| Crystal | Space group | Theory | Result |
|---|---|---|---|
| Sc₂CdO₄ | R3m | LDA | energy of formation -3.0 eV per atom |
| MgYFe₄ | F4̄3m | PBEsol+SOC | net moment 1.4 μB per atom |